aqueous complex formation ([Cu(H₂O)₆]^2+ + C₄H₄NO₂^- = [Cu(C₄H₄NO₂)(H₂O)₄]^+ + 2 H₂O), ligand, in any protonation state: succinimidate; PBE0-D3(BJ)/SMD//B3LYP-D4 with no outer waters (remark: the same calculation in ωB97M-V/SMD missed its lab check; the method's mean absolute error on like measurements is 8.8 log units); log stability constant (log₁₀ K) at 25 °C 15.6
polar orthorhombic (Pca21) ZrO2 with Ce on 6.25% of the cation sites, (111) film at +2% biaxial strain, one quasi-random Zr30Ce2O64 cell; HSE06 on r2SCAN+rVV10 geometries (remark: not checked against measurements); calculated energy band gap (counting any defect levels) 3.9 eV
cubic gallium arsenide (GaAs) (F4̄3m, #216), tensile loading in the [211] direction, uniaxial stress state; r2SCAN meta-GGA; volume change at 15% tensile strain 9.4 %; volume change at 17.5% tensile strain 11.3 %; volume change at 20% tensile strain 13.1 %; volume change at 22.5% tensile strain 15.9 %
gas-phase reaction Lu(OiPr)3 → Lu(OH)(OiPr)2 + propene; CCSD(T)//PBE0-D3(BJ) (remark: not checked against measurements); HTS − H_reactants at 298 K, single step 277.8 kJ mol⁻¹
amorphous InGaZnO4, O vacancy (charge +1; the missing O was bonded to 1 In, 1 Ga and 2 Zn; nearest metals Ga at 1.9 Å, Zn at 2.3 Å, In at 2.4 Å, Zn at 2.4 Å and In at 3.6 Å); HSE06 on r2SCAN geometries (remark: not checked against measurements; a learned potential made the glass; it may ionize in a larger cell; this form is never the stable one in HSE06); standard deviation of the full EPR spectrum due to In, Ga and H hyperfine splittings 100.5 mT; standard deviation of the complete electron paramagnetic resonance line shape from hyperfine coupling to all indium, gallium and hydrogen nuclei but the single largest contributor 21.8 mT; spin delocalization (participation ratio, fraction of the ~170-atom cell) 0.027
reaction SiCH3* + H* → CH4* + Si* on Si-terminated tetragonal MoSi2(112) precovered with 14.5 O per nm², surface cell area 1.24 nm²; RPBE//rev-vdW-DF2 (remark: the surface itself rearranges; the layer rearranges into a higher form than its reference, and a lower one may exist; the layer has a lower arrangement that the search missed; may include a further rebuilding of the surface; a lower minimum lies just before the saddle); barrier height from the separately adsorbed reactants 1.74 eV
amorphous In-Ga-Zn-O (In:Ga:Zn = 1:2:1), Ga atom (neighbours O at 1.82, 1.84, 1.86 and 1.89 Å; nearest metal Ga at 3.07 Å; 4.44 Å from the defect) at an O vacancy (charge +1; the missing O was bonded to 1 In and 2 Ga; nearest metals Ga at 1.7 Å, In at 1.8 Å, Ga at 2.8 Å, Zn at 3.3 Å and Ga at 3.4 Å); HSE06 on r2SCAN geometries (remark: not checked against measurements; a learned potential made the glass; this method's Ga and In couplings were 30 to 70% too small in two measured radicals; the isotropic part lacks core polarization; this form is never the stable one in HSE06); ⁶⁹Ga isotropic hyperfine coupling constant 34.4 MHz; principal hyperfine parameter Aii(⁶⁹Ga), smallest by absolute value 32.7 MHz; intermediate-magnitude ⁶⁹Ga A-tensor principal component 33.1 MHz; ⁶⁹Ga hyperfine principal value (largest in magnitude) 37.3 MHz
bare Ru(0001), Ni atom (in C3NiO3; bonded to 3 C, and to 3 Ru of the surface) of the adsorbed product of the step Ni(CO)4 → Ni(CO)3* + CO*, coverage 0.99 per nm²; r2SCAN+rVV10 (remark: the product may have lower forms); shortest Ni–C bond length 1.75 Å; longest Ni–C bond length 2.11 Å; shortest Ni–Ru bond length to the surface 2.41 Å; longest adsorbate–surface Ni–Ru bond 2.56 Å; vertical offset Δz from the highest non-H atom of the pre-adsorption surface 2.0 Å
the reaction SiH2* → SiH* + H* on Co/Si-terminated CoSi(100) precovered with 12.8 Si per nm², 1.17 nm² cell; rev-vdW-DF2 (remark: this method missed its lab check on clean surfaces' barriers; the surface itself rearranges; the layer rearranges into a higher form than its reference, and a lower one may exist); transition-state energy relative to the separately adsorbed products 0.61 eV
diamond (C), Va_C-Hᵢ associate, charge -1, spin 1, about C3v symmetry, nucleus: H with 1 C at 1.07 Å, part of the defect, 1.95 Å from the atom with the most spin; r2SCAN on HSE06 geometries; isotropic component of the ¹H hyperfine tensor 2.47 MHz; electron–nuclear dipolar coupling A_dip of ¹H (A∥ = A_iso + 2A_dip) -0.72 MHz; Voronoi atomic spin population ρ 0.086 electrons
amorphous In-Ga-Zn-O (In:Ga:Zn = 1:3:2), O atom (bonded to 2 Ga and 1 Zn at 1.80 to 2.10 Å), pristine, quenched model 4; HSE06 on r2SCAN geometries (remark: such values missed their lab check; a learned potential made the glass); ¹⁷O QCC (C_Q) 5.79 MHz
amorphous In-Ga-Zn-O (In:Ga:Zn = 2:1:2), O atom (of those within 4 Å) whose 1s level changes most at interstitial H (charge -1); r2SCAN ΔSCF (remark: not checked against measurements; a learned potential made the glass; without the cell's charged background, about 0.2 eV higher per unit of positive charge; some sites aren't minima in HSE06; some sites include a lasting rearrangement of the glass; most sites probably have a lower form); ΔEB(O 1s) relative to the O average in the defect-free film (mean of 16 sites) -0.46 eV; O 1s chemical shift with respect to the average O 1s binding energy in the defect-free film, lowest of 16 sites -0.84 eV; XPS binding-energy shift of O 1s from the oxygen average in the defect-free film (highest value among 16 sites) 0.11 eV; avg. ΔBE(O 1s) (3 sites bonded to 3 In, vs. mean O BE of the defect-free film) -0.66 eV; mean O 1s core-level binding-energy shift over the 3 sites bonded to 1 In, 1 Ga and 1 Zn (relative to the O mean in the defect-free film) -0.79 eV; O 1s core-level binding energy shift relative to the O average in the defect-free film, averaged over the 3 sites bonded to 1 In and 3 Zn -0.42 eV